Calculated properties

Ni2GaP, (010) film, about 8 Å thick (on the ordered crystal's own axes), with Sb for the outermost P; HSE06 hybrid DFT; theoretical energy gap 0.0 eV